DFT results

GGA-PBEsol run on Hf4BN3 (Pm-3m), neutral nitrogen vacancy, 32-atom supercell, referenced to the pure elements finished: defect formation enthalpy ΔHf = 3.91 eV
PET-OMAD-S (machine-learned potential) run on Mg2Pd3Sn2 (R3m), neutral Sn vacancy (11-fold site), 28-atom cell, from the pure elements finished: defect formation enthalpy ΔHf = 2.14 eV
MS-B86bl run on ordered ScSe0.75S0.25 (Cmmm), neutral selenium vacancy (site 2 of 2), 32-atom supercell, referenced to the pure elements (remark: doubtful: it includes the strain energy of another functional's geometry) finished: defect formation enthalpy ΔHf = 3.41 eV
MS-B86bl run on GaPd2LaGe (P4/nmm), neutral interstitial carbon atom, 30-atom supercell, referenced to the pure elements (remark: doubtful: it includes the strain energy of another functional's geometry) finished: defect formation enthalpy ΔHf = 2.43 eV
PET-OMat-S (machine-learned potential) run on GaAlP2 (P3m1), neutral P vacancy (next to 3 Al and 1 Ga), 36-atom cell, from the pure elements finished: defect formation enthalpy ΔHf = 3.62 eV
GGA-PBEsol run on high-pressure Ama2 LiBH4, neutral lithium vacancy, 48-atom supercell, referenced to the pure elements finished: defect formation enthalpy ΔHf = 4.61 eV
AM05 run on Sn3Pd2IrLa3 (P-62m), neutral tin self-interstitial, 27-atom supercell, referenced to the pure elements (remark: doubtful: it includes the strain energy of another functional's geometry) finished: defect formation enthalpy ΔHf = 1.80 eV
GGA-PBEsol run on PtRhMo2 (Pmm2), neutral molybdenum vacancy (site 2 of 2), 32-atom supercell, referenced to the pure elements finished: defect formation enthalpy ΔHf = 2.89 eV
HSE run on SnLaMg (I4/mmm), neutral interstitial oxygen atom, 30-atom supercell, referenced to the pure elements (remark: doubtful: it includes the strain energy of another functional's geometry) finished: defect formation enthalpy ΔHf = -4.61 eV
GGA-PBEsol run on AuFrSe (Cmcm), neutral gold self-interstitial, 24-atom supercell, referenced to the pure elements finished: defect formation enthalpy ΔHf = 1.55 eV
HSE run on Cd4MgS2Se3 (Cm), neutral sulfur vacancy (next to 4 Cd), 30-atom supercell, referenced to the pure elements finished: defect formation enthalpy ΔHf = 3.06 eV
AM05 run on Al5InAs6 (P1), neutral aluminum vacancy (site 3 of 3), 36-atom supercell, referenced to the pure elements (remark: doubtful: it includes the strain energy of another functional's geometry) finished: defect formation enthalpy ΔHf = 3.84 eV
AM05 run on In6Pd (P4/mmm), neutral indium vacancy (site 2 of 3), 28-atom simulation cell, Pd-rich chemical potentials (remark: doubtful: it includes the strain energy of another functional's geometry) finished: defect formation enthalpy ΔHf = 0.39 eV
GGA-PBEsol run on BaGeOsO6 (P312), neutral barium self-interstitial, 27-atom supercell, referenced to the pure elements finished: defect formation enthalpy ΔHf = -1.42 eV
GGA-PBEsol run on CsFeMo2O8 (P-3), neutral O vacancy (4-fold site), 36-atom cell, from the pure elements (remark: not the ground state; doubtful) finished: defect formation enthalpy ΔHf = 4.19 eV
DFT-LDA run on Ga3MgCa4 (P4/mmm), neutral gallium vacancy (site 2 of 3), 32-atom supercell, referenced to the pure elements (remark: doubtful: it includes the strain energy of another functional's geometry) finished: defect formation enthalpy ΔHf = 1.48 eV